Calculated properties

A sheet of cadmium nickel bromide CdNi₂Br₆ (+1% in-plane uniaxial strain perpendicular to the shortest lattice vector) was studied in PBEsol, where its ionization potential equals 6.0 eV.